Computed values

orthorhombic Ba₂SrTi₃O₉ (space group Cmmm, #65)
functional: PBE
enthalpy of formation: -3.10 eV per atom

hexagonal CuZn₂O₃ (space group P6₃mc, #186)
functional: PBE+D3(BJ)
remark: doubtful: it includes the strain energy of another functional's geometry
enthalpy of formation: -1.04 eV per atom

orthorhombic NaV₂O₅ (space group Pmmn, #59)
functional: r²SCAN
enthalpy of formation: -2.59 eV per atom

monoclinic AgCuPdSn (space group Pm, #6)
functional: LAK
remark: doubtful: it includes the strain energy of another functional's geometry
enthalpy of formation: -0.04 eV per atom

monoclinic GaAl₂N₃ (space group Cm, #8), Cm atomic arrangement with 44% mixed pairs
functional: PBE+D3
remark: doubtful: it includes the strain energy of another functional's geometry
enthalpy of formation: -1.10 eV per atom

GaY5N6 (space group P-6m2)
functional: PET-OMat-S (machine-learned potential)
enthalpy of formation: -1.38 eV per atom

hexagonal Co₂MoVAs₄ (space group P6̄m2, #187)
functional: PW91
enthalpy of formation: -0.21 eV per atom

trigonal Sc₄InBP₆ (space group P3m1, #156)
functional: r²SCAN
enthalpy of formation: -0.67 eV per atom